DFT results

Within r²SCAN, Cr3Si-type PtTa3 is found to have a formation enthalpy of -0.46 eV atom⁻¹.
Within PBE, Rh2CrTe4 (space group C2/m) is found to have a net spin moment of 0.00 Bohr magnetons per atom.
Cs2Sb2O5 (space group P4/nmm) was studied in r²SCAN, where its net spin moment equals 0.00 Bohr magnetons per atom.
MgCs2Br4 (space group Pnma) was studied in HSE06, where its calculated lowest direct bandgap equals 5.48 eV.
NiCoS4 (space group P21/c) was studied in PBE, where its density ρ equals 4.74 g/cm^3, its ΔE vs. competing phases equals 57 meV per atom, its E_coh per atom equals 3.97 eV atom⁻¹ and its total DOS at the Fermi energy equals 0.53 per eV per atom.
RbMnFeF6 (space group Imma) was studied in r2SCAN+U, where its calculated electronic band gap equals 0.93 eV.
Hf2Zr (space group Pmmm) was studied in r²SCAN, where its cell volume per atom equals 22.4 Å³/atom.
LiLa4CoO8 (space group C2/m) was studied in r2SCAN+U, where its net spin moment equals 0.00 Bohr magnetons per atom.
Sn2PbRa2S5 (space group P-1) (start: r²SCAN) was studied in G0W0@r2SCAN, where its min. E_g^dir (G0W0, r2SCAN start) equals 2.36 eV and its difference between the direct and fundamental band gaps (G0W0 from r2SCAN) equals 0.06 eV.
Within r2SCAN+U, Na3CrF6 (space group R-3) is found to have a maximum on-site magnetic moment of 2.41 μ_B, a J_s of 0.28 T and a ferromagnetic stabilization energy relative to the lowest competing magnetic order of 0.0 meV per magnetic atom.
Within r²SCAN, Co2LiBO4 (space group I-42m) is found to have a density ρ of 4.40 g/cm^3, a ΔE vs. competing phases of 80 meV per atom and an E_coh per atom of 5.37 eV atom⁻¹.
Within HSE06, SnThBr6 (space group P-6) is found to have a calculated lowest direct bandgap of 3.75 eV.